[r2SCAN+D3(BJ)] In2GaTeSe2 (P3m1), substitutional silicon on the gallium site (next to 1 In and 3 Se), 25% Si-doped: theoretical HOMO-LUMO gap = 0.000 eV
[r2SCAN] Hg2Zn2STe3 (Cm), Cd substituting for Zn (next to 4 Te), 1 in 8: theoretical HOMO-LUMO gap = 0.159 eV
[LDA] Hg7ZnAsTe7 (Cm), two widely spaced dopants: theoretical HOMO-LUMO gap = 0.000 eV
[HSE03] ordered Si0.5Ge0.25Sn0.25 (P3m1), neutral tin antisite on the germanium site (next to 1 Si and 3 Sn), 36 atoms/cell: theoretical HOMO-LUMO gap = 0.040 eV
[HISS] indium pyrosilicate (C2/m), substitutional lithium on the silicon site, sublattice concentration 1/6: theoretical HOMO-LUMO gap = 1.209 eV, total magnetic moment per cell = 3 μB, highest spin magnetic moment among all atomic sites = 0.793 μB
[r2SCAN] PbCdSnTe3 (P1): theoretical HOMO-LUMO gap = 0.000 eV
[PBEsol] Al3AsSb2 (P6_3mc), neutral aluminum antisite on the arsenic site, 48 atoms/cell (remark: doubtful: the moment doesn't fit the electron count, so bands are partly filled on this k-mesh): theoretical HOMO-LUMO gap = 0.000 eV
[HSE06] TiSn3S6Se2 (C2), neutral tin antisite on the selenium site, 24 atoms/cell: theoretical HOMO-LUMO gap = 0.000 eV